First-principles data

Task: estimate the DFT-HSE06 result for interstitial Al in 3R-MoS2 (R3m) (remark: a lower state may be missing; this method missed its lab check).
Answer: transition level ε(2+/+) measured from the VBM 0.51 eV and transition level ε(2+/+) measured down from the CBM 0.83 eV

Task: estimate the G0W0@r2SCAN + r2SCAN relaxation energies result for substitutional Sb on the Be site (Sb_{Be}) in wurtzite beryllium oxide (remark: the host's gap may be too narrow; not converged with the cell's size; not checked against measurements).
Answer: transition level ε(+/0) measured from the VBM 6.84 eV, transition level ε(0/−) measured from the VBM 7.37 eV and transition level ε(−/2−) measured from the VBM 8.46 eV

Q: What does DFT-r2SCAN give for interstitial O in amorphous In-Ga-Zn oxide (In:Ga:Zn = 1:1:4) (at a site where it rests at charge 0 as a peroxide ion, with O bonded to Zn at 2.00 Å, In at 2.23 Å, and O bonded to Zn at 1.97 Å, Zn at 1.98 Å) (remark: a learned potential made the glass; not checked against measurements, and a related check on crystals missed; one site in one model; includes a lasting rearrangement of the glass)?
A: The transition level ε(0/2−) measured from the VBM is 0.44 eV.

Task: estimate the DFT-HSE06 result for O interstitial in amorphous In-Ga-Zn-O (In:Ga:Zn = 1:3:6) (at a site where it rests at charge 0 as a peroxide ion, with O bonded to Ga at 1.92 Å, Zn at 2.02 Å, and O bonded to Zn at 2.05 Å, Zn at 2.06 Å, In at 2.65 Å) (remark: a learned potential made the glass; not checked against measurements, and a related check on crystals missed; one site in one model).
Answer: transition level ε(0/2−) measured from the VBM 1.39 eV

Q: What does DD-RSH-CAM give for interstitial F (F_{i}) in cubic indium oxide (remark: a lower state may be missing; the host's gap may be too wide; this method missed its lab check)?
A: The transition level ε(0/−) measured from the VBM is 1.95 eV and the transition level ε(0/−) measured down from the CBM is 1.72 eV.

Task: estimate the dielectric-dependent range-separated hybrid r2SCAN result for Se_Zr defect in a free-standing 1T-ZrSe2 monolayer (remark: one charge is never the lowest in HSE06 (negative U); such values missed their lab check).
Answer: transition level ε(0/−) measured from the VBM 1.68 eV, transition level ε(0/−) measured down from the CBM 0.15 eV, defect level ε(0/-1) with respect to the vacuum level -4.82 eV, transition level ε(−/2−) measured from the VBM 1.41 eV, transition level ε(−/2−) measured down from the CBM 0.41 eV and defect level ε(-1/-2) with respect to the vacuum level -5.08 eV

Q: What does r2SCAN+rVV10 give for Cr substituting for Se in free-standing monolayer 2H-MoSe2 (remark: such values missed their lab check)?
A: The transition level ε(+/0) measured from the VBM is 0.17 eV, the transition level ε(+/0) measured down from the CBM is 1.40 eV, the defect level ε(+1/0) with respect to the vacuum level is -5.41 eV, the transition level ε(0/−) measured from the VBM is 1.04 eV, the transition level ε(0/−) measured down from the CBM is 0.53 eV and the defect level ε(0/-1) with respect to the vacuum level is -4.54 eV.

Q: What does DD-r2SCAN give for an As–O defect pair (As_{C}–O_{C}) in diamond (carbon) (lowest-energy structure taken separately for each charge) (remark: the pair may not be bound)?
A: The transition level ε(2+/+) measured from the VBM is 0.59 eV, the linear pressure coefficient of ε(+2/+1) − E_VBM is -6 meV/GPa and the pressure coefficient of E_C − ε(+2/+1) is 11 meV/GPa.

Task: estimate the DFT-HSE06 result for substitutional Re on the Si site (Re_{Si}) in 3C-silicon carbide (remark: spin-orbit coupling matters here, and is left out; less sure for a partly filled d or f shell).
Answer: transition level ε(2+/+) measured from the VBM 0.32 eV, transition level ε(2+/+) measured down from the CBM 1.91 eV, transition level ε(+/0) measured from the VBM 2.07 eV and transition level ε(+/0) measured down from the CBM 0.16 eV

Q: What does DFT-HSE06 give for interstitial Ag (Ag_{i}) in ZnInGaO4 (indium gallium zinc oxide) (R3m) (remark: a lower state may be missing; less sure for a partly filled d or f shell; a charge may not be stable; the host's gap may be too narrow; this method missed its lab check)?
A: The transition level ε(3+/2+) measured from the VBM is 0.12 eV and the transition level ε(3+/2+) measured down from the CBM is 2.92 eV.

Q: What does DFT-HSE06 give for Sn on Al's site in YAl3N4 (Cm) (an ordered alloy, on the 2a site with 4 N neighbours at a mean 1.96 Å) (remark: the host's gap may be too narrow; this method missed its lab check)?
A: The transition level ε(+/−) measured from the VBM is 2.80 eV and the transition level ε(+/−) measured down from the CBM is 0.94 eV.

Task: estimate the DFT-HSE06 result for Sb on Si's site next to Se on Si's site in diamond cubic Si (Fd-3m) (net spin 0 μB at charge +1 and 1 μB at charge 0) (remark: it has rearranged away from the named sites).
Answer: transition level ε(+/0) measured from the VBM 1.03 eV and transition level ε(+/0) measured down from the CBM 0.10 eV

Task: estimate the DD-RSH-CAM result for interstitial Zn (Zn_{i}) in zinc blende gallium arsenide (F-43m) (remark: a lower state may be missing; spin-orbit coupling matters here, and is left out; this method missed its lab check).
Answer: transition level ε(2+/+) measured from the VBM 1.05 eV, transition level ε(2+/+) measured down from the CBM 0.53 eV, transition level ε(+/0) measured from the VBM 1.30 eV and transition level ε(+/0) measured down from the CBM 0.27 eV

Q: What does DD-RSH-CAM give for substitutional Ti on the B site (Ti_{B}) in cubic boron nitride (remark: less sure for a partly filled d or f shell; this method missed its lab check)?
A: The transition level ε(+/0) measured from the VBM is 3.61 eV, the transition level ε(+/0) measured down from the CBM is 2.93 eV, the transition level ε(0/−) measured from the VBM is 5.85 eV and the transition level ε(0/−) measured down from the CBM is 0.69 eV.

Q: What does DFT-HSE06 give for substitutional Sn on the Te site (Sn_{Te}) in ZnTe (zinc telluride) (F-43m) (remark: spin-orbit coupling matters here, and is left out)?
A: The transition level ε(+/0) measured from the VBM is 0.43 eV, the transition level ε(+/0) measured down from the CBM is 1.89 eV, the transition level ε(0/−) measured from the VBM is 0.97 eV, the transition level ε(0/−) measured down from the CBM is 1.35 eV, the transition level ε(−/2−) measured from the VBM is 1.52 eV and the transition level ε(−/2−) measured down from the CBM is 0.81 eV.

Task: estimate the DFT-HSE06 result for substitutional Ga on the W site (Ga_{W}) in WO3 (tungsten trioxide) (P21/c) (remark: the host's gap is unsure).
Answer: transition level ε(2+/+) measured from the VBM 1.39 eV and transition level ε(2+/+) measured down from the CBM 1.71 eV

Q: What does r2SCAN+rVV10 with spin–orbit coupling give for freestanding 1T-ZrS2 monolayer with one Zr vacancy (remark: one charge is never the lowest in HSE06 (negative U); such values missed their lab check)?
A: The transition level ε(2+/+) measured from the VBM is 0.15 eV, the transition level ε(2+/+) measured down from the CBM is 1.35 eV, the defect level ε(+2/+1) with respect to the vacuum level is -6.61 eV, the transition level ε(+/0) measured from the VBM is -0.02 eV, the transition level ε(+/0) measured down from the CBM is 1.51 eV and the defect level ε(+1/0) with respect to the vacuum level is -6.78 eV.

Task: estimate the DD-RSH-CAM result for substitutional Er on the Si site (Er_{Si}) in sinoite (disilicon dinitride oxide) (remark: the host's gap may be too wide; this method missed its lab check; 4f levels left out).
Answer: transition level ε(0/−) measured from the VBM 2.10 eV and transition level ε(0/−) measured down from the CBM 6.01 eV

Task: estimate the r2SCAN+rVV10 with HSE06 band edges result for C on As's site in monoclinic As2Se3 (P21/c) (on the 4e site with 3 Se neighbours at a mean 2.42 Å) (remark: this method missed its lab check).
Answer: transition level ε(+/0) measured from the VBM 0.56 eV, transition level ε(+/0) measured down from the CBM 1.43 eV, transition level ε(0/−) measured from the VBM 1.41 eV and transition level ε(0/−) measured down from the CBM 0.59 eV

Task: estimate the DFT-r2SCAN result for O interstitial in amorphous Ga-Zn-O (Ga:Zn = 5:1) (at a site where it rests at charge 0 as a peroxide ion, with O bonded to Ga at 1.87 Å, and O bonded to Ga at 1.87 Å, Ga at 2.11 Å) (remark: a learned potential made the glass; not checked against measurements, and a related check on crystals missed; one site in one model; includes a lasting rearrangement of the glass).
Answer: transition level ε(0/2−) measured from the VBM 0.65 eV

Q: What does HSE06 + a hydrogenic model with r2SCAN's band mass give for interstitial Ta (Ta_{i}) in In4AsP3 (P-43m) (ordered alloy) (remark: a lower state may be missing; spin-orbit coupling matters here, and is left out; less sure for a partly filled d or f shell; this method missed its lab check)?
A: The transition level ε(+/0) measured from the VBM is 1.15 eV and the transition level ε(+/0) measured down from the CBM is 0.00 eV.

Q: What does rev-vdW-DF2 give for the adjacent V_W + H_ads pair (substitutional vanadium plus adatom) in freestanding 1L-WSe2 (2H) (remark: the same atoms are lower as another defect; such values missed their lab check)?
A: The transition level ε(0/−) measured from the VBM is 1.50 eV, the transition level ε(0/−) measured down from the CBM is 0.10 eV and the defect level ε(0/-1) with respect to the vacuum level is -3.81 eV.

Task: estimate the DFT-HSE06 result for substitutional Ru on the Hf site (Ru_{Hf}) in HfO2 (hafnium oxide) (Pca21) (remark: less sure for a partly filled d or f shell; the host's gap may be too narrow).
Answer: transition level ε(−/2−) measured from the VBM 3.97 eV, transition level ε(−/2−) measured down from the CBM 2.10 eV, transition level ε(2−/4−) measured from the VBM 4.87 eV and transition level ε(2−/4−) measured down from the CBM 1.20 eV

Q: What does r2SCAN with HSE06 band edges give for interstitial C in cubic Sc2O3 (Ia-3) (remark: a lower state may be missing; the host's gap may be too narrow)?
A: The transition level ε(2+/+) measured from the VBM is 3.02 eV, the transition level ε(2+/+) measured down from the CBM is 2.67 eV, the transition level ε(+/0) measured from the VBM is 3.65 eV and the transition level ε(+/0) measured down from the CBM is 2.04 eV.